Computed values

formula, symmetry, functional, remark, bulk modulus [GPa]
Ag2CuSiSe4, I-42m, DFT (PBEsol), -, 68
NiCd3, Pm-3m, DFT-LDA, -, 116
Rh7Cd, Fm-3m, GFN1-xTB (tight binding), -, 181
Zn2HfSiO6, R3, r2SCAN meta-GGA, doubtful: two programs disagree under PBEsol, 230
Pb3GeSe4, I4/mmm, MACE-MPA-0 (machine-learned potential), -, 47
Hf5Fe4Cu, P4/mmm, PET-OMat-S (machine-learned potential), -, 152
Rb3NbO4, I-42m, BEEF-vdW, -, 27
Co2AlCu, P4mm, DFT (PBEsol), -, 179
Hf4CrN4, I4/m, MACE-MPA-0 (machine-learned potential), -, 203
CaLu2O4, Fd-3m, AM05, -, 122
RuCo2NiAl2, P3m1, PET-OMat-S (machine-learned potential), -, 182
CoNi3Fe4, R3m, MACE-MPA-0 (machine-learned potential), -, 158